Computed values

- α-cristobalite SiO2(101) surface with 4.9 single silanol groups per nm², band of the rock of NH2 bonded to N (mixed with the bend of NH bonded to Mo and N; one mode per cell) at the reacting site after the step O-MoCl4* + N2H4 → O-MoCl3(NHNH2)* + HCl (earlier: MoCl5 binds at O-H and loses Cl as HCl), cell area 1.6 nm²: DFT-PBEsol (remark: such values missed their lab check in r2SCAN+rVV10; the product may have lower forms) ν̃_harm 1178 cm^-1